Computed values

## MgSiO3(100) surface [C2/m, monoclinic], 18.9 Å thin film
HSE06@PBE results
calculated band gap: 6.3 eV
expt.: bulk MgSiO3 (enstatite, Pbca): band gap 8.8 eV (300 K, normal-incidence specular reflectance)

## fcc Ag(110) surface, 7.1 Å thin film
revPBE+D3(BJ) results
calculated band gap: 0.0 eV
expt.: bulk Ag (Fm-3m): band gap 0 eV (a metal, no gap)